Computed values

PF3 adsorbed on Co/Si-terminated CoSi(100), 1.17 nm² cell; optB88-vdW//rev-vdW-DF2 (remark: not checked against measurements); mean adsorption energy per adsorbate (negative if bound) (0.9 per nm²): -1.84 eV; mean adsorption energy per adsorbate (negative if bound) (1.7 per nm²): -1.85 eV; mean adsorption energy per adsorbate (negative if bound) (2.6 per nm²): -1.87 eV; mean adsorption energy per adsorbate (negative if bound) (3.4 per nm²): -1.88 eV; mean adsorption energy per adsorbate (negative if bound) (4.3 per nm²): -1.87 eV; mean adsorption energy per adsorbate (negative if bound) (5.1 per nm²): -1.86 eV
an adlayer of dmbd on Ru(0001), 1.59 nm² cell, dmbd: 2,3-dimethylbutadiene; rev-vdW-DF2 (remark: not checked against measurements); mean adsorption energy per adsorbate (negative if bound) (0.6 per nm²): -2.55 eV; mean adsorption energy per adsorbate (negative if bound) (1.3 per nm²): -2.47 eV; mean adsorption energy per adsorbate (negative if bound) (1.9 per nm²): -2.38 eV; mean adsorption energy per adsorbate (negative if bound) (2.5 per nm²): -2.27 eV
layer of Zn adatoms on the (111) surface of Ni, 0.85 nm² cell; r²SCAN+rVV10//rev-vdW-DF2 (remark: not checked against measurements); mean adsorption energy per adsorbate (negative if bound) (1.2 per nm²): -1.83 eV; mean adsorption energy per adsorbate (negative if bound) (11.8 per nm²): -2.18 eV; mean adsorption energy per adsorbate (negative if bound) (14.2 per nm²): -2.20 eV; mean adsorption energy per adsorbate (negative if bound) (16.5 per nm²): -2.22 eV; mean adsorption energy per adsorbate (negative if bound) (18.9 per nm²): -2.24 eV
an adlayer of CO on Si-terminated MnP-type RhSi(011) (axes b < a < c), 1.58 nm² cell; optB88-vdW//rev-vdW-DF2 (remark: not checked against measurements; lies above a mixture of thinner and denser layers in rev-vdW-DF2); mean adsorption energy per adsorbate (negative if bound) (7.6 per nm²): -1.02 eV